First-principles data

Compound, Case, Functional, Remark, "Saturation coverage, until sites run out or further molecules gain over 0.6 eV less than the first [molecules per nm²]"
amorphous HfO2 surface bearing 6.7 OH groups per nm², "inhibitor layer of trimethoxy(propyl)silane (bound by Si(nPr)(OMe)3 + H* → SiC5H13O2* + CH4O), supercell area of 1.19 nm²", r2SCAN+rVV10, this method missed its lab check on layers' densities and losses; one patch of a glass that a learned potential made, 2.5
amorphous Si3N4 with 4.3×10¹⁴ cm⁻² NH2 and 4.3×10¹⁴ cm⁻² NH, "inhibitor layer of phenol (bound by phenol → C6H5O* + H*, opening a bond of the surface), supercell area of 1.16 nm²", r2SCAN+rVV10, this method missed its lab check on layers' densities and losses; one patch of a glass that a learned potential made; sensitive to the site; the slab has a lower form, 1.7